DFT results

| Compound | Case | Method | Remark | Quadrupole coupling C_Q of ¹⁷O [MHz] |
|---|---|---|---|---|
| amorphous In-Zn oxide (In:Zn = 1:5) | O atom (bonded to 3 In and 1 Zn; 3.13 Å from the defect) at an O vacancy holding one H (charge -1; as H on metal; the missing O was bonded to 2 In and 2 Zn; nearest metals Zn at 1.8 Å, In at 2.3 Å, In at 2.4 Å, Zn at 2.7 Å and Zn at 3.6 Å) | HSE06 on r²SCAN geometries | such values missed their lab check; a learned potential made the glass; it may ionize in a larger cell; metals trap two of the electrons, and in HSE06 such forms are almost never as stable as charge +1; the sign means little, as η is near 1 | -2.56 |